RPBE on rescaled r2SCAN geometries run on copper in Fm-3m, freestanding (111) thin film (t = 0.62 nm), slab of 3 atomic layers, ordered F adlayer (9 atoms/nm²) on the top surface, 300 K, transport along [1-21] (remark: not checked against measurements) finished: ballistic Landauer conductance per unit width at μ − EF = -0.2 eV = 7.37 G₀/nm, ballistic Landauer conductance per unit width at μ − EF = -0.1 eV = 7.46 G₀/nm, ballistic Landauer conductance per unit width at μ − EF = +0.1 eV = 7.25 G₀/nm, ballistic Landauer conductance per unit width at μ − EF = +0.2 eV = 7.51 G₀/nm
rev-vdW-DF2 run on amorphous HfO2 with 6.7 OH per nm², band of the O-H stretch of hydrogen-bonded OH bonded to two Hf (the higher in wavenumber of 2 such; one mode per cell), 1.2 nm² cell (remark: not checked against measurements; one small patch, and a learned potential made the glass) finished: infrared band strength per cell for out-of-plane polarisation = 9.4 km/mol
r2SCAN on HSE06 geometries run on Si2N2O in Cmc21, P on Si's site, charge -2, spin 1/2, about C1 symmetry, nucleus: N with 2 Si at 1.63 Å, 2.68 Å from the atom with the most spin (remark: this charge is never the stable one; in a test radical the isotropic part was over 25% off the all-electron value) finished: isotropic hyperfine parameter A_iso of ¹⁴N = 29.0 MHz, dipolar hyperfine coupling T of ¹⁴N (A∥ = A_iso + 2T) = 4.09 MHz
r2SCAN+rVV10 run on otherwise H-terminated Si(001)-(2×1), reaction SnH4(g) → SnH3* + H* (dissociative adsorption) at the two atoms of one dimer (bare Si and bare Si), 2.36 nm² supercell finished: bond distance of the new Sn-Si bond in the product state = 2.58 angstrom, bond distance of the new H-Si bond in the product state = 1.49 angstrom
RPBE run on nickel monoaluminide in Pm-3m, compressive loading in the [100] direction, uniaxial stress state finished: true compressive stress at 0.8% compression = 0.80 GPa, true compressive stress at 2% compression = 2.12 GPa, true compressive stress at 4% compression = 4.79 GPa, true compressive stress at 6% compression = 8.08 GPa, true compressive stress at 8% compression = 12.1 GPa, true compressive stress at 10% compression = 17.0 GPa
PBEsol ΔSCF on HSE06 geometries run on SiO2 on the basal planes of 4H-SiC, O atom (bonded to 2 Si at 1.61 Å with an angle of 160°; 3.1 Å from the defect's centre; 4.1 Å into the amorphous SiO2 from the interface at the Si face (0001) of 4H-SiC) at a C dangling bond (backed by three Si, a C adatom over a second-layer C) with added F (charge 0; 1.1 Å into the amorphous SiO2 from the interface at the Si face (0001) of 4H-SiC) in a stack (remark: atoms' shifts narrowly missed their lab check; one small model of the interface) finished: O 1s CLS vs. mean BE inside defect-free a-SiO2 = -0.35 eV, oxygen 1s chemical shift excluding final-state screening, referred to the average photoemission line inside the amorphous SiO2 film without the defect = -0.30 eV, total minus initial-state O 1s BE shift, both measured from the mean line inside the amorphous SiO2 with the defect absent = -0.05 eV
r2SCAN+rVV10 run on hydrogenated amorphous silicon carbide (a-SiC:H, 42 at.% H, Si40C44H60 cell), reaction Si-CH3 + H2 → Si-H + CH4 of one molecule with one Si-CH3 bond, at one 1.88 Å bond picked as typical, with the attacked Si bonded to 4 C, and the leaving C to 3 H and 1 Si at angles of 106°, 108° and 120° to the bond, at the transition state (remark: the glass is a bond-switching model; other bonds change too) finished: net atomic charge on the attacked Si (Bader) = 2.79 e, Bader charge on the leaving C atom = -0.38 e, QTAIM charge of the molecule's attacking H atom = -0.47 e, net atomic charge of the transferred H from Bader analysis = 0.06 e
PBE0-D3(BJ)//ωB97X-D3(BJ) run on gas-phase EI fragmentation of CF3SO3H giving [CF3SO2]⁺ (a loose complex of fragments) + OH + 2e⁻, parent molecule: trifluoromethanesulfonic acid (remark: not checked against measurements) finished: thermochemical threshold at 0 K = 13.22 eV